Simulation summary

La6IrSe3S2 in C2/m
functional: r2SCAN+rVV10
states at Fermi level with spin-orbit coupling: 0.54 per eV per atom

Sc$_{2}$ZnAl$_{2}$ in #12
functional: r²SCAN
states at the Fermi level per eV per atom of its element (Sc 3d): 1.04
states at the Fermi level per eV per atom of its element (Zn 3d): 0.016
states at the Fermi level per eV per atom of its element (Al 3p): 0.27

CuAu$_{5}$ in #38
functional: r²SCAN
colour CIELAB (L*): 82
colour CIELAB (a*): 1
colour CIELAB (b*): 8
colour CIELAB (C*): 8

LaPdAu2 in Pmmn
functional: r²SCAN
states at the Fermi level: 0.34 per eV per atom

Rb$_{3}$TlS$_{3}$ in #12
functional: r2SCAN+rVV10
formation energy: -1.06 eV/atom

tetragonal TbNi₂P₂ in I4/mmm
functional: r²SCAN
mean interband ε2 from 800 to 2500 nm: 26

Ba2V3HP6O22 in P-1
functional: HSE
calculated least direct gap: 3.17 eV

K5ReO6 in C2/m
functional: r²SCAN
formation energy: -1.84 eV/atom